LiFeN(1 0 0) surface (space group Pmn2₁), 7.1 Å film
functional: N12
electron work function: 3.2 eV

YRhBi₂(1 0 0) surface (space group P4/nmm), 9.0 Å film
functional: PBEsol
electron work function: 3.8 eV